First-principles data

formula & space group & system & functional & remark & result \\
\hline
VN & P-6m2 & interstitial Ti & RPBE on r²SCAN geometries & not checked against measurements; it pushes an atom of V off its site & solution energy of Ti relative to bulk Ti 8.41 eV \\
a-InGaZnO4 model prepared by cooling at 270 K/ps & - & O atom (neighbours Ga at 1.90 Å (which has 5 O), Ga at 2.00 Å (5 O), In at 2.16 Å (4 O); 3.54 Å from the defect) at an O vacancy with one H 3.7 Å away (charge 0; as H on metal; the missing O was bonded to 2 In and 1 Ga; the metals nearest to the vacant site are In at 2.0 Å, Zn at 2.2 Å, Zn at 2.6 Å, Zn at 2.7 Å and Ga at 2.9 Å) & r2SCAN & a learned potential made the glass; it may ionize in a larger cell & atomic s spin population ρs in the PAW sphere 0.007 electrons; α minus β p-electron population in the atom's PAW sphere 0.054 electrons \\
β-Si3N4(0001) with 6.0 NH2/nm² and 6.0 NH/nm² & - & band of the symmetric C-H stretch of CH2 bonded to two C (one mode per cell) at the reacting site after the step N-H* + Si(nPr)(OMe)3 → N-Si(nPr)(OMe)2* + MeOH, slab model with a cell area of 1.5 nm² & PBEsol & not checked against measurements; the product may have lower forms; rough, from few k-points & IR intensity per cell summed over both in-plane directions 25 km/mol \\
RhAl & Pm-3m & in shear on (110) along [1-11], other stresses relaxed & r2SCAN & - & ε⊥ (normal to the slip plane) at shear strain γ = 21% 3.4 %; ε⊥ (normal to the slip plane) at shear strain γ = 24.5% 4.2 %; ε⊥ (normal to the slip plane) at shear strain γ = 28% 5.0 %; ε⊥ (normal to the slip plane) at shear strain γ = 31.5% 5.7 % \\